First-principles data

[r2SCAN+rVV10] amorphous SiO2 with 4.1 OH per nm², band of the antisymmetric C-H stretch of CH2 bonded to two C (2 modes per cell) at the reacting site after the step O-H* + SiMe3(NC4H8) → O-SiMe2(NC4H8)* + CH4, 1.5 nm² cell (remark: such values missed their lab check in r2SCAN+rVV10; one small patch, and a learned potential made the glass; the product may have lower forms): harmonic wavenumber of the band's lowest mode = 3097 cm-1, harmonic wavenumber of the band's highest mode = 3103 cm-1